Calculated properties

Q: What does learned potential, on a structure that it relaxed and DFT didn't give for the (001) surface of V4CrRu (Cmmm)?
A: The E_ads of CO (MLIP energy and geometry, no DFT relaxation) is -2.14 eV.